Calculations on cubic CsVN2 [Fd-3m] (under uniaxial strain of +1% in the [110] direction) with revTPSS yield a computed energy gap of 0.6 eV.

With HSE12s, we obtain for orthorhombic YGa [Cmcm] (+2% strain along the [100] axis, no transverse cell relaxation) a computed energy gap of 0.0 eV.

Calculations on orthorhombic GdCoAl4 [Cmcm] with DFT-r2SCAN yield a computed energy gap of 0.0 eV.

With vdW-DF3-opt1, we obtain for BeZn3Te4 [I-42m] a computed energy gap of 1.8 eV.

With optPBE-vdW, we obtain for C15 YNi2 a computed energy gap of 0.0 eV.

With DFT-HSE06, we obtain for trigonal Ni2Co4Al3 [P-3m1] a computed energy gap of 0.0 eV.

Calculations on trigonal KMgBiF6 [P312] (at p = 3 GPa) with rSCAN yield a computed energy gap of 4.7 eV.

Calculations on monoclinic Au2HgSiSSe3 [Cm] with r2SCAN-L yield a computed energy gap of 0.7 eV.

With HISS, we obtain for monoclinic Mn3FeB3C [Pm] (biaxially strained by +1.6% in the (001) plane) a computed energy gap of 0.0 eV.

With DFT-r2SCAN, we obtain for orthorhombic YLu2TaO7 [Cmcm] (at the lattice parameters of LaLu2TaO7) a computed energy gap of 3.9 eV.

With DFT-HSE06, we obtain for rhombohedral ordered Mg0.5Zn0.5S0.25Se0.75 [R3m] a computed energy gap of 2.7 eV.

With MN12-SX, we obtain for alpha-AgGaO2 [R-3m] a computed energy gap of 2.1 eV. Experiment gives it a band gap of 2.38 eV (α, delafossite).

Calculations on monoclinic Fe3PtNi4 [C2/m] (biaxially strained by -3% in the (010) plane) with DFT-HSE06 yield a computed energy gap of 0.0 eV.

With DFT-HSE06, we obtain for monoclinic LaY3Ge2Mo2O16 [C2] a computed energy gap of 3.7 eV.

Calculations on monoclinic La3Cu2Zn4 [C2/m] with HSE12 yield a computed energy gap of 0.0 eV.

Calculations on orthorhombic Pb3SnS4 [Cmmm] (at the lattice parameters of Pb3SnSe4) with DFT-r2SCAN yield a computed energy gap of 0.5 eV.

With r2SCAN+rVV10, we obtain for tetragonal Sr6CTeCl6 [P4/mmm] a computed energy gap of 0.0 eV.

Calculations on Ti2MoRh [Pm-3m] with vdW-DF-cx yield a computed energy gap of 0.0 eV.

Calculations on monoclinic AsOFCl2 [P21/c] with HSE06+D3(BJ) yield a computed energy gap of 4.8 eV.

With DFT-HSE06, we obtain for orthorhombic Sn3PbO8 [Immm] (at the lattice parameters of Mo3PbO8) a computed energy gap of 1.9 eV.

With OFR2, we obtain for NiAl4 [I4/m] (+1.2% biaxial strain in the (001) plane) a computed energy gap of 0.0 eV.

With HSE12s, we obtain for Zr2WSi2 [P4/mbm] a computed energy gap of 0.0 eV.

Calculations on InGaB4As6 [Cm] with TASK yield a computed energy gap of 0.9 eV.

With WC, we obtain for orthorhombic InAl2P2Sb [Imm2] a computed energy gap of 0.5 eV.

With DFT (LDA), we obtain for tetragonal AgCdHgBSe4 [I-4] (+3% strain along the [100] axis, no transverse cell relaxation) a computed energy gap of 0.0 eV.

With DFT-HSE06, we obtain for Cs2HfBr5I [I4mm] (-1% biaxial strain in the (110) plane) a computed energy gap of 3.8 eV.

Calculations on orthorhombic Cs3Na6SbAs2O12 [I222] (+3% shear deformation between [010] and [001]) with DFT-HSE06 yield a computed energy gap of 4.6 eV.

Calculations on orthorhombic Cu3SbSe4 [Fmm2] with DFT-PBEsol yield a computed energy gap of 0.0 eV. Measurements on Cu3SbSe4 (I-42m) find a band gap of 0.31 eV (298 K).

Calculations on orthorhombic LaNi3PtIn6 [Amm2] with AM05 yield a computed energy gap of 0.0 eV.

Calculations on TaVMn [Imma] with DFT-PBEsol yield a computed energy gap of 0.0 eV.

With DFT-HSE06, we obtain for cubic Hf2CrMn [Fm-3m] (under uniaxial strain of -2% in the [111] direction) a computed energy gap of 0.0 eV.

With DFT (LDA), we obtain for monoclinic Tl2Te5 [C2/c] a computed energy gap of 0.0 eV.